First-principles data

crystal & space group & system & theory & remark & result \\
\hline
reduced-density amorphous SiO$_{2}$ & - & one NO molecule, static geometry at the minimum-energy site of one simulation cell, centre 3.11 Å from the closest atom of the guest-free glass, closest contact N···O = 2.94 Å & r²SCAN+rVV10 & the glass is a bond-switching model; the search can miss sites where the gas takes an electron or reacts & harmonic wavenumber of the guest with the glass held still (highest mode) 1990 cm-1; harmonic wavenumber of the guest with the glass held still (2nd highest mode) 110 cm-1; harmonic wavenumber of the guest with the glass held still (3rd highest mode) 100 cm-1; harmonic wavenumber of the guest with the glass held still (4th highest mode) 70 cm-1; harmonic wavenumber of the guest with the glass held still (5th highest mode) 50 cm-1 \\
4H-silicon carbide & P6$_{3}$mc, #186 & H$_\text{i}$–O$_\text{i}$, total magnetic moment 1 μB for q = 0 and 0 μB for q = -1, metastable configuration at q = 0 & DD-r²SCAN & one charge is never the lowest (negative U); from an extrapolated curve; such barriers missed their lab check, and real ones can be far lower & classical capture barrier from the configuration-coordinate curves (hole capture at charge -1) 0.08 eV \\
fluorite calcium fluoride & - & point defect Au$_\text{Ca}$ & DD-RSH-CAM & spin-orbit coupling matters here, and is left out; less sure for a partly filled d or f shell; the host's gap may be too wide; this method missed its lab check & transition level above valence band (+1/0) 5.29 eV; transition level below conduction band (+1/0) 8.05 eV; transition level above valence band (0/-1) 6.82 eV; transition level below conduction band (0/-1) 6.52 eV; transition level above valence band (-1/-3) 10.23 eV; transition level below conduction band (-1/-3) 3.11 eV \\
strontium fluoride & Fm$\bar{3}$m, #225 & fluorite, sheared on the (001) plane in the [100] direction, all other stresses relaxed to zero & r2SCAN & past the first instability in r2SCAN & distance between the F-F neighbours that the load stretches most (at 28% shear strain) 3.088 Å; distance between the F-F neighbours that the load stretches most (at 31.5% shear strain) 3.147 Å; distance between the F-F neighbours that the load stretches most (at 35% shear strain) 3.213 Å; distance between the F-F neighbours that the load stretches most (at 38.5% shear strain) 3.283 Å; distance between the F-F neighbours that the load stretches most (at 42% shear strain) 3.354 Å; distance between the F-F neighbours that the load stretches most (at 45.5% shear strain) 3.428 Å \\
α-Al2O3 & R-3c & Ni on Al's site, charge 0, spin 1/2, about C1 symmetry & DD-PBE0 on HSE06 geometries & - & net spin on all the Al atoms 0.00 electrons; net spin on all the Ni atoms 0.91 electrons; net spin on all the O atoms 0.09 electrons \\
LaAlO$_{3}$ (amorphous) & - & one He atom, at one cell's bottleneck, in a ring of 2 Al, 2 La and 4 O atoms, centred 1.2 Å from the nearest atom of the undisturbed glass, closest contact He to O 2.18 Å & r²SCAN+rVV10 & not checked against measurements; a learned potential made the glass; bonds of the glass change & barrier to permeation (highest point of the easiest path through the glass, relative to the free gas) 1.20 eV; barrier to diffusion (highest point of the easiest path through the glass, relative to the lowest site) 0.99 eV; zero-point correction to the barrier to permeation 0.06 eV \\
hydroxylated monoclinic HfO2(-111), with 2.3 terminal OH and 2.3 bridging OH per nm² & - & N atom (in C7H11NZr; bonded to 2 C and Zr, and to Hf of the surface) of the adsorbed product of the step O-H* + O-Zr(C5H5)(NMe2)2* → (O)2Zr(C5H5)(NMe2)* + HNMe2 (earlier: ZrCp(NMe2)3 binds at O-H and loses NMe2 as HNMe2), coverage 0.76 per nm² & r²SCAN ΔSCF on r²SCAN+rVV10 geometries & not checked against measurements; the product may have lower forms & core-level N 1s binding-energy shift (relative to N bonded to 2 C and Zr in gaseous ZrCp(NMe2)3, a mean over 3 such atoms) 0.22 eV; initial-state part of the N 1s shift (relative to N bonded to 2 C and Zr in gaseous ZrCp(NMe2)3, a mean over 3 such atoms) 1.17 eV; final-state (screening) part of the N 1s shift (relative to N bonded to 2 C and Zr in gaseous ZrCp(NMe2)3, a mean over 3 such atoms) -0.95 eV \\
non-crystalline In–Ga–Zn oxide with [In]:[Ga]:[Zn] = 3:2:1 & - & Zn atom (neighbours O at 1.86, 1.89 and 1.97 Å; nearest metal In at 3.06 Å; 2.17 Å from the defect) at an O vacancy with one H 3.4 Å away (charge 0; as H on metal; the missing O was bonded to 2 In and 2 Ga; the metals nearest to the vacant site are Ga at 1.9 Å, In at 2.0 Å, Zn at 2.2 Å, Ga at 2.9 Å and Zn at 3.7 Å) & LAK on r²SCAN geometries & not checked against measurements; a learned potential made the glass; the isotropic part lacks core polarization; this form is never the stable one in HSE06 & isotropic ⁶⁷Zn hyperfine coupling 21.1 MHz; principal ⁶⁷Zn hyperfine value (smallest in size) 18.0 MHz; principal ⁶⁷Zn hyperfine value (middle in size) 19.3 MHz; principal ⁶⁷Zn hyperfine value (largest in size) 26.1 MHz \\